We ran PBEsol ΔSCF on r²SCAN+rVV10 geometries on a surface Cu atom (bonded to H and 9 Cu; level with the adsorbate-free surface's top heavy atom; one of 3 alike) beside the adsorbed product of the step NMe2* → MeN=CH2* + H* (earlier: NMe2 is adsorbed alone) on pristine Cu(111) (surface coverage 1.14 nm⁻²) (remark: its lab check passed, but had no case like this; the product may have lower forms) and found that its core-level Cu 2p3/2 binding energy (from the Fermi level, calibrated to one measured line) is 932.74 eV and its core-level Cu 2p3/2 binding-energy shift (relative to the substrate's own line) is -0.07 eV.